DFT results

| Crystal | Symmetry | Case | Functional | Remark | Work function [eV] | expt. |
|---|---|---|---|---|---|---|
| AgAl3 | - | (11-20) film, about 10 Å thick, with Mg for the outermost Ag | RPBE | - | 3.41 | - |
| MoSTe | R3m | atomically thin sheet, 5 layers | DFT-r2SCAN | doubtful | 3.37 | - |
| AlSb (100) surface | I-4m2 | 10.9 Å film | rev-vdW-DF2 | - | 4.41 | AlSb (zincblende, F-43m): work function 4.86 eV |
| MoReS4 | Pm | sheet, 2 layers | rev-vdW-DF2 | - | 4.62 | - |